First-principles data

DFT (r2SCAN) predicts that the (10-2) surface of Na2Zn2O3 (P21/c) (ending in Na over Zn) has a surface energy γ of 0.60 J m⁻². r2SCAN with HSE06 band edges predicts that vanadium incorporated on the zinc sublattice in Cu2ZnSiTe2S2 (C2, No. 5) (at the chemical potential limit most favorable to the defect) has a formation energy (E_F = E_g/2) of 1.11 eV. DFT (r2SCAN) gives the La4N2S3 (101) surface (Pnnm, No. 58) (terminated by S (out of LaS), with La (out of LaS) and La beneath) a half the trace of the surface stress tensor (tensile positive) of 0.0 N/m. DFT (r2SCAN) gives the Sc4RuCu2Ga (10-11) surface (R-3m, No. 166) (terminated by half a plane of Ga, with Sc beneath) a vertical relaxation of surface gallium (negative towards the centre of the slab) of -0.23 Å. hybrid DFT (HSE06) gives the C28H24CoN4O10 (101) surface (P-1, No. 2) (H-terminated, with H2O (out of H3O), H2O (out of H2ON), CON (out of C2ON), C, CH (out of CH2O) and C beneath, from the bulk band edges) a conduction band minimum below the vacuum level of 3.69 eV. DFT (r2SCAN) gives the La5Si3 (001) surface (I4/mcm, No. 140) (terminated by half a plane of Si, with 2 La beneath) a vertical relaxation of surface silicon (negative towards the centre of the slab) of -0.69 Å. r2SCAN+rVV10 predicts that a random solid solution of Ca4Bi1.467P0.533O (I4/mmm, No. 139) has an average first-neighbour Ca–Bi interatomic distance of 3.30 Å and an average first-neighbour Ca–P interatomic distance of 3.16 Å. DFT (r2SCAN) predicts that the V2Se (201) surface (C2/m, No. 12) (Se-terminated, with V and V beneath) has an on-site magnetic moment μ of the outermost V atoms of 1.72 Bohr magnetons. DFT (r2SCAN) predicts that the BaNbS3 (11-20) surface (P63/mmc, No. 194) (terminated by half a plane of S, with BaNbS beneath) has a vertical relaxation of surface sulfur (negative towards the centre of the slab) of -0.06 Å. DFT (r2SCAN) gives the HfTi4Bi4 (100) surface (I4/m, No. 87) (Bi-terminated, with Ti beneath) a half the trace of the surface stress tensor (tensile positive) of 0.4 N/m. DFT (r2SCAN) predicts that an isolated Ca solute atom in Pt5InP (P4/mmm, No. 123) (remark: it replaces In; with a chemical potential of -2.02 eV for the replaced atom) has a solution energy E_sol (elemental solute reference) of -3.13 eV. DFT (r2SCAN) gives the Na3Ca3AlP4 (11-20) surface (P63mc, No. 186) (terminated by Na (out of NaCaP), with CaP (out of NaCaP) and NaCaAlP2 beneath) a surface energy γ of 0.63 J m⁻². r2SCAN with HSE06 band edges predicts that the bismuth vacancy in Y3BiO3 (C2/m, No. 12) (at the chemical potential limit most favorable to the defect) has a formation energy E_f of the defect with charge +1 for a Fermi level at the top of the valence band of 0.10 eV. r2SCAN+rVV10 with HSE06 band edges predicts that a silver antisite on the indium site in AgIn3P2Se2 (P-4m2, No. 115) (1d site at (0, 0, 0.5), at the chemical potential limit giving the lowest defect formation energy) (remark: further charges may be stable) has a formation energy E_f of the defect with charge -2 for a Fermi level at the top of the valence band of 2.66 eV. r2SCAN+U gives the AgFe2Mo3O12 (001) surface (P-1, No. 2) (terminated by 2 O, with O and FeO beneath) an on-site magnetic moment μ of the outermost Fe atoms of 3.89 Bohr magnetons. DFT (r2SCAN) predicts that the neutral strontium vacancy in SrTiSi2O7 (Cmcm, No. 63) (μ_Sr at the Sr-rich limit) has an E_form of 11.43 eV.